crystal  case  functional  remark  shortest N(adsorbate)-Ta(surface) bond length [Å]
Ti(NMe2)4 adsorbed on bare θ-TaN(0001), ending in Ta  coverage 1.12 per nm², intact  vdW-DF2  the surface is metastable, as it has a lower form; at best metastable, as a reacted form is lower in r2SCAN+rVV10  2.35